Q: What does PBEsol ΔSCF on r2SCAN+rVV10 geometries give for an O atom (in C3H8AlO2; bonded to H and Al) of the adsorbed product of the step O-AlMe(OiPr)* + H2O → O-Al(OH)(OiPr)* + CH4 (earlier: AlMe2(OiPr) monomer binds at O-H and loses Me as CH4) on hydroxylated alpha-phase Al2O3 (0001) with 15.3 × 10¹⁴ bridging OH groups per cm² (coverage = 0.73/nm2) (remark: not checked against measurements; the product may have lower forms)?
A: The O 1s BE shift from O with 2 bonded H neighbors in H2O vapor is -4.57 eV.

Task: estimate the r²SCAN result for an O atom (bonded to 1 In and 2 Ga; 3.11 Å from the defect) at an O vacancy holding two H (charge 0; as two H on metals; the missing O was bonded to 1 In and 3 Zn; nearest metals Zn at 1.8 Å, In at 2.1 Å, Zn at 2.1 Å, Zn at 2.6 Å and Zn at 3.5 Å) in amorphous phase of In-Ga-Zn-O with 1:1:2 cation stoichiometry (remark: such values missed their lab check; a learned potential made the glass).
Answer: C_Q (e²qQ/h) of ¹⁷O -4.17 MHz and quadrupolar asymmetry 0.55

Q: What does r²SCAN give for planar-constrained hexagonal h-GaN with 4.17% of the cations replaced by Nd (fully relaxed Ga46Nd2N48 supercell, one special quasi-random structure) (remark: the same calculation in HSE06 missed its lab check; 4f levels left out)?
A: The computed band gap (counting any defect levels) is 1.74 eV.

Q: What does GGA-PBEsol give for Pca2₁ Hf0.5Zr0.5O2 with 6.25% Be on cation sites, compensated by vacancies on 3.12% of O sites (fully relaxed Hf15Zr15Be2O62 supercell, one special quasi-random structure) (remark: not checked against measurements)?
A: The computed band gap (counting any defect levels) is 3.93 eV.

Task: estimate the PBE0-D3(BJ)//ωB97X-D3(BJ) result for the removal of one chlorine atom from an isolated AsOCl3 molecule to leave AsOCl2 (remark: not checked against measurements).
Answer: BDE(0 K) 2.79 eV

Q: What does ωB97M-V//ωB97X-D3(BJ) give for the gas-phase dissociative ionization e⁻ + RuH → Ru + H⁺ + 2 e⁻ (remark: not checked against measurements; an atom's spin-orbit lowering may be too small)?
A: The thermodynamic threshold energy at 0 K is 16.19 eV.

Q: What does HSE06 on r2SCAN geometries give for an O atom (bonded to 1 In, 1 Ga and 1 Zn at 1.81 to 2.01 Å) in amorphous In-Ga-Zn oxide (In:Ga:Zn = 4:2:3) (defect-free, quenched sample 1) (remark: such values missed their lab check; a learned potential made the glass)?
A: The C_Q (e²qQ/h) of ¹⁷O is 5.92 MHz.

Task: estimate the RPBE on rescaled rev-vdW-DF2 geometries result for one Ru-for-Si substitution 1.4 Å deep in NiSi2(111) with Si termination (remark: the same calculation in rev-vdW-DF2 missed its lab check on pure metals).
Answer: substitution energy of Ru for Si relative to bulk Ru and bulk Si 0.54 eV and energy change on moving the impurity to this site from an equivalent site 4.6 Å below the surface 0.49 eV